Computed values

| Compound | Method | Remark | Hopping barrier on the upper terrace [eV] | Hopping barrier along the step's foot [eV] | Barrier for descending the step by a hop, from its upper edge [eV] | Ehrlich-Schwoebel barrier by a hop (descent saddle less terrace saddle) [eV] | Barrier for descending the step by exchange, from its upper edge [eV] | Ehrlich-Schwoebel barrier by exchange (descent saddle less terrace saddle) [eV] |
|---|---|---|---|---|---|---|---|---|
| Ag adatom at a close-packed Cu(100) step | r2SCAN+rVV10 | this method missed its lab check on barriers | 0.436 | 0.256 | 0.701 | 0.339 | 0.745 | 0.382 |